Simulation summary

* HfNbC [Pmn21, orthorhombic], dilute-limit La incorporation: DFT-r2SCAN solution energy of La relative to its pure element 2.95 eV, La solution enthalpy at saturation 2.95 eV, misfit volume of La 8.9 Å3